First-principles data

Calculations on a Zn atom (bonded to 4 O; 3.07 Å from the defect) at an O vacancy (charge 0; the missing O was bonded to 1 In, 1 Ga and 1 Zn; nearest metals In at 1.6 Å, Ga at 1.6 Å, Zn at 2.7 Å, Zn at 3.1 Å and Ga at 3.4 Å) in amorphous InGaZnO4 with r²SCAN (remark: not checked against measurements; a learned potential made the glass; with the core hole its sign may differ) yield an initial-state chemical shift of the Zn 1s binding energy from its mean in the defect-free film of -0.08 eV and a defect-induced initial-state shift in the Zn 1s binding energy of the same atom of -0.20 eV.